Compound  Space group  Case  Theory  Remark  Result
ScMnCu₂  P4/mmm  -  GGA-PBEsol  -  electronic density of states near the Fermi level (within about 0.2 eV) 0.796 states/eV per atom; average Fermi velocity 3.247 10⁵ m/s; DOS spin polarization near E_F -73.39 %; largest local magnetic moment (spin contribution) 2.542 μ_B; MCA energy (positive for easy-axis anisotropy) -0.037 meV/atom; MAE per unit volume (positive for easy-axis anisotropy) -0.431 MJ/m³
VPd₅Si  P4/mmm  -  r²SCAN+D3(BJ)-ATM  -  electronic density of states near the Fermi level (within about 0.2 eV) 0.325 states/eV per atom; DOS spin polarization near E_F 57.21 %; largest local magnetic moment (spin contribution) 1.747 μ_B
Ti₄Mo  R3̄m  -  GGA-PBEsol  -  electronic density of states near the Fermi level (within about 0.2 eV) 1.168 states/eV per atom; modulus of rigidity (Hill average) 43.49 GPa; Hill-averaged Young's modulus 117.9 GPa; elastic stiffness coefficient c11 198.4 GPa; elastic stiffness coefficient c12 103.6 GPa; elastic stiffness coefficient c13 99.22 GPa
Rh2NiPtAl4  Amm2  at 10 GPa  r²SCAN  doubtful: the average over energy may be far from the value at the Fermi level itself, and can even change the other way  electronic density of states near the Fermi level (within about 0.2 eV) 0.344 states/eV per atom
Ni2B3  P63/mmc  -  HSE  -  electronic density of states near the Fermi level (within about 0.2 eV) 0.319 states/eV per atom
Nb2TaMo6  C2/m  -4.5% uniaxial strain along [100]  r²SCAN-L  -  electronic density of states near the Fermi level (within about 0.2 eV) 0.525 states/eV per atom
Pb₂MgZnSe₄  Pmmm  -  DFT-LDA  -  electronic density of states near the Fermi level (within about 0.2 eV) 0.179 states/eV per atom
YbNiIn₂  Cmcm  -3% strain along the [010] axis, no transverse cell relaxation  HSE  -  electronic density of states near the Fermi level (within about 0.2 eV) 0.335 states/eV per atom